Computed values

Crystal; Method; Remark; Result
single W adatom on the Mo_0.75Cu_0.25 top layer of Mo(110); transition-state theory on PBEsol with r2SCAN+rVV10's prefactor; "not checked against measurements; the added element's arrangement is assumed; the prefactor is assumed, and may be tenfold off"; "adatom-surface atom exchange rate per path at 25 °C 2e-05 s⁻¹; adatom-surface atom exchange rate per path at 100 °C 0.054 s⁻¹; adatom-surface atom exchange rate per path at 250 °C 430 s⁻¹; adatom-surface atom exchange rate per path at 400 °C 63000 s⁻¹"
one Pt adatom on the Al(111) surface biaxially compressed by 1.5%; transition-state theory on RPBE with r2SCAN+rVV10's prefactor; "not checked against measurements; the prefactor is assumed, and may be tenfold off"; "adatom-surface atom exchange rate per path at 25 °C 8000 s⁻¹; adatom-surface atom exchange rate per path at 100 °C 410000 s⁻¹; adatom-surface atom exchange rate per path at 250 °C 3.6e+07 s⁻¹; adatom-surface atom exchange rate per path at 400 °C 4.3e+08 s⁻¹"
individual Ru atom on the (211) surface of W; transition-state theory on PBEsol; "the same calculation in r2SCAN+rVV10 missed its lab check on barriers; the prefactor is assumed, and may be tenfold off"; "adatom-surface atom exchange rate per path at 25 °C 6.1e-20 s⁻¹; adatom-surface atom exchange rate per path at 100 °C 1.4e-13 s⁻¹; adatom-surface atom exchange rate per path at 250 °C 2.5e-06 s⁻¹; adatom-surface atom exchange rate per path at 400 °C 0.026 s⁻¹"
a single Ru adatom on Ta(110) with Cr in a quarter of its top layer; transition-state theory on PBEsol; "not checked against measurements; the added element's arrangement is assumed; the prefactor is assumed, and may be tenfold off"; "adatom-surface atom exchange rate per path at 25 °C 44 s⁻¹; adatom-surface atom exchange rate per path at 100 °C 6100 s⁻¹"